Computed values

[RPBE//rev-vdW-DF2] cyclic C(CF3)CHC(CF3)OSiO adsorbed on the Ir(111) surface (remark: the same calculation in rev-vdW-DF2 missed its lab check): formation energy (against HF(g), CH4(g), H2O(g), SiH4(g) and H2(g)) = 9.96 eV
[rev-vdW-DF2] Rh(C2H4)2 on the (100) surface of rhodium (remark: this method missed its lab check): formation energy (against Rh(s), CH4(g) and H2(g)) = 2.59 eV
[HISS] fluorine interstitial close to the amorphous SiO2/amorphous InGaZnO4 interface, 1.7 Å into the amorphous InGaZnO4 from interface 2, bonded to 1 Ga + 1 Zn at charge +1, bonded to 1 In + 1 Zn at charge -1, Fermi level at the VBM of amorphous InGaZnO4, against F2 molecules (remark: one site in one model; its depth differs with its charge; not checked against measurements): formation energy (charge -1) = 0.16 eV
[rev-vdW-DF2] Al(C2H5)I adsorbed on Al-terminated D023-ZrAl3(110) (remark: this method missed its lab check; some starts fell apart, so it may be short-lived): formation energy (against Al(s), CH4(g), HI(g) and H2(g)) = -1.00 eV
[HISS] a C vacancy near the interface of nitrided SiO2 on the polar faces of 4H-SiC, 6.4 Å into the 4H-SiC from interface 1, the Si face, (0001), of 4H-SiC against nitrided SiO2, at a site bonded to 4 Si, Fermi level at the VBM of 4H-SiC, against graphite (remark: one site in one model; not checked against measurements): formation energy (charge +2) = 1.37 eV, formation energy (charge +1) = 3.15 eV, formation energy (charge 0) = 5.01 eV, formation energy (charge -1) = 8.15 eV, formation energy (charge -2) = 11.44 eV
[RPBE//rev-vdW-DF2] H adsorbed as a single atom on θ-CuAl2(001), Al-terminated, precovered with 6.8 I per square nanometre, 1.46 nm² cell (remark: the same calculation in rev-vdW-DF2 missed its lab check on clean surfaces; the surface itself rearranges): formation energy (against H2(g)) = 0.08 eV, change in adsorption energy from the clean surface (positive if weaker) = 0.11 eV